crystal	space group	functional	400–700 nm absorption cross section per volume of a sphere in water in the small-particle limit [μm²/μm³]	700–1350 nm absorption cross section per volume of a sphere in water in the small-particle limit [μm²/μm³]
CaCuAs2	Cmcm	DFT-r2SCAN	19	5.4
TiMn3Ga2C2	P3m1	DFT-r2SCAN	12	4.1
tetragonal B$_{2}$Ru$_{5}$SiZr$_{2}$	P4/mbm	DFT-r2SCAN	7.8	4.6
orthorhombic CsHg$_{2}$	Imma	DFT-r2SCAN	12	18
tetragonal Ga$_{2}$NbRh$_{5}$Y$_{2}$	P4/mbm	DFT-r2SCAN	14	4.8
tetragonal AsZr$_{2}$	I4/mmm	DFT-r2SCAN	18	4.8
tetragonal B$_{4}$Os$_{4}$Sm	P4$_{2}$/n	DFT-r2SCAN	8.7	3.5
tetragonal Pd$_{2}$Si$_{2}$Tm	I4/mmm	DFT-r2SCAN	27	5.6
Y2Pd6P3	P-62m	DFT-r2SCAN	19	5.5
cubic Nb$_{6}$SbTa	Pm$\bar{3}$	DFT-r2SCAN	12	3.1
orthorhombic BaMg$_{3}$	Cmcm	DFT-r2SCAN	20	4.8
Ti5Rh3	Im-3m	DFT-r2SCAN	16	3.3